DFT results

InGaZnO₄ in a low-density amorphous state at 5.53 g/cm³, O atom (bonded to 1 In, 1 Ga and 1 Zn; 2.91 Å from the defect) at an O vacancy (charge 0; the missing O was bonded to 2 Ga and 2 Zn; nearest metals Ga at 1.2 Å, Zn at 1.8 Å, Zn at 1.9 Å, Ga at 2.6 Å and Ga at 2.9 Å) by HSE06 on r2SCAN geometries (remark: such values missed their lab check; a learned potential made the glass) → C_Q (e²qQ/h) of ¹⁷O 4.50 MHz